amorphous In-Ga mixed oxide with a molar In-to-Ga ratio of 1:5, Ga atom (bonded to 4 O; 3.19 Å from the defect) at an O vacancy with one H 2.2 Å away (charge -1; as H on metal; the missing O was bonded to 3 Ga; the metals nearest to the vacant site are Ga at 1.5 Å, Ga at 1.6 Å, Ga at 2.2 Å, In at 3.2 Å and Ga at 3.4 Å); r2SCAN (remark: such values missed their lab check; a learned potential made the glass; metals trap two of the electrons, and in HSE06 such forms are almost never as stable as charge +1); quadrupole coupling C_Q of ⁷¹Ga -18.2 MHz; field-gradient asymmetry η 0.54
γ-InSe:Si (R3m) with 2% of In replaced by Si (3.4 × 10^20 cm^-3), bulk, neutral dopants in a periodic supercell, site with 3 Se and 1 In neighbors below the layer midplane (along z), pristine r2SCAN+rVV10 lattice constants, 3m site symmetry, SOC neglected; LAK on r2SCAN+rVV10 geometries (remark: the same calculation in HSE06 missed its lab check; another form is close in energy, and other methods may prefer it); theoretical change in the band gap on doping (between the host-like band edges) -0.033 eV
Ru(0001) surface with a (2×2) overlayer of O in hcp hollows at 0.25 ML coverage, band of the bend of CH bonded to two C and Ru (mixed with the skeletal bend at CH bonded to two C and Ru; the 4th highest in wavenumber of 5 such; 11 modes per cell) at the reacting site after the step RuCp2 → C10H9Ru* + H* (RuCp2 dissociates at a C-H bond of a ring), 1.0 nm² supercell; r2SCAN+rVV10 (remark: such values missed their lab check in r2SCAN+rVV10; the product may have lower forms); harmonic wavenumber of the band's lowest mode 813 cm-1; harmonic wavenumber of the band's highest mode 908 cm-1
hydroxylated anatase TiO2(001), with 4.7 terminal OH per nm², Cl atom (bonded to Hf) of intact adsorbed HfCl4, coverage 0.78 per nm²; HSE06 ΔSCF on r2SCAN+rVV10 geometries (remark: not checked against measurements; the real surface's full reconstruction is left out); core-level Cl 2p3/2 binding-energy shift (relative to Cl bonded to Hf in gaseous HfCl4) -1.93 eV
the aqueous cleavage of the Sn-N bond of SnF3-NHSn(OH)3 (a cluster model of the oxidised surface of a nitride of Sn) by HCl, 3 further explicit waters, etchant at 1 mol/L, its parts already together, a path on which the metal first binds the new group; ωB97M-V/SMD//B3LYP-D4 (remark: this method missed its lab check; rough, as its top isn't a saddle; the metal has fewer neighbors than in many solids, so may react far more easily than its film; the metal may hold too few waters; ωB97M-V's barriers on metals are below measured ones; forms with a further bridge, which can be much lower, were left out); gas-phase electronic part of the Gibbs energy barrier at 25 °C 75.1 kJ/mol; continuum solvation part of the Gibbs energy barrier at 25 °C 26.2 kJ/mol; zero-point part of the Gibbs energy barrier at 25 °C -4.5 kJ/mol; thermal enthalpy part of the Gibbs energy barrier at 25 °C -0.2 kJ/mol; entropic (-TΔS) part of the Gibbs energy barrier at 25 °C -0.1 kJ/mol
amorphous oxide with a metal composition of In:Ga:Zn = 1:2:1, In atom (bonded to 6 O; 3.88 Å from the defect) at an O vacancy holding one H (charge +1; as H on metal; the missing O was bonded to 1 In and 2 Ga; nearest metals Ga at 1.7 Å, In at 2.7 Å, Ga at 2.9 Å, Ga at 3.0 Å and Zn at 3.1 Å); HSE06 on r2SCAN geometries (remark: such values missed their lab check, which had only other elements; a learned potential made the glass); quadrupole coupling C_Q of ¹¹⁵In -132 MHz
Ge-Ge bond oxidation by aqueous H2O2 in wet etching of germanium (modeled as a Ge(GeH3)2(OH)-GeH3 cluster), oxidation in a single elementary step, 1 molar etchant, 3 more waters included explicitly; LC-ωPBE-D3(BJ)/SMD//B3LYP-D4 (remark: this method missed its lab check; ωB97M-V's barriers for Ge and SiGe are far above those from measured etch rates); log10 of the Eyring rate per bond in s⁻¹ (25 °C, 1 mol/L of etchant) -17.8
MoS2 (P63/mmc), 2H polytype, in shear on (10-10) along [-12-10], other stresses relaxed; rev-vdW-DF2 (remark: not checked against measurements; in r2SCAN+rVV10 an instability sets in before the peak); engineering shear strain at the peak stress 19.2 %
bare hexagonal La2O3(0001), N atom (bonded to 2 O and La of the surface) of reacted NF3 (split into NO (with O from the slab, on La and O) and 3 × F (on La)), coverage 0.83 per nm²; HSE06 ΔSCF on r2SCAN+rVV10 geometries (remark: not checked against measurements; other products may be lower; a little less sure, as it converged slowly); core-level N 1s binding-energy shift (relative to N bonded to 3 F in gaseous NF3) -6.55 eV
an In vacancy near the interface of HfO2 on In-terminated InAs(001), 6.7 Å into the InAs from interface 2, the lower cation-terminated (001) face of InAs against HfO2, at a site bonded to 4 As; TASK (remark: one site in one model; a metastable level in HSE06; the defect moves or rebonds away from this site; the same calculation in HSE06 missed its lab check); transition level above valence band of InAs (+3/+2) 0.28 eV
Hf(NEtMe)4 adsorbed on hydroxylated monoclinic HfO2(-111), with 2.3 terminal OH, 2.3 bridging OH and 2.3 H2O per nm², associative (non-dissociative) adsorption at 0.76 nm⁻²; r2SCAN+rVV10 (remark: at best metastable, as a reacted form is lower in r2SCAN+rVV10; a bond of the surface opens); net Bader charge on the adsorbate 0.05 e; vacuum level shift on adsorption -0.27 eV
β-Si3N4, Ge–Si defect pair (GeSi–SiN), charge +2, spin 1/2, on the N site with 3 Si at a mean 1.74 Å, about Cs symmetry, nucleus: Si with 3 N at 1.72 to 1.75 Å, 2.5 Å from the atom with the most spin, mean of 2 alike; PBEsol on HSE06 geometries (remark: the isotropic part lacks core polarization); isotropic ²⁹Si hyperfine coupling a -202 MHz; axial ²⁹Si hyperfine coupling b (A∥ = a + 2b) -18.9 MHz